Computed values

- CaCo4In6 intermetallic [I-42m], (001) face, slab thickness = 4.8 Å: GGA-PBEsol density of states within about 0.2 eV of the Fermi level 1.345 states/eV per atom, spin polarisation near the Fermi level -52.71 %, largest spin moment on one atom 1.157 μB
- CoPdNi2 [P4/mmm], (110) surface, 7.3 Å film: r²SCAN density of states within about 0.2 eV of the Fermi level 1.112 states/eV per atom, spin polarisation near the Fermi level -75.69 %, largest spin moment on one atom 2.153 μB
- Nb4V2Mo3 [P-3m1]: vdW-DF-cx density of states within about 0.2 eV of the Fermi level 1.026 states/eV per atom
- V3Mo intermetallic [Fm-3m], (110) face, slab thickness = 8.5 Å: GGA-PBEsol density of states within about 0.2 eV of the Fermi level 1.212 states/eV per atom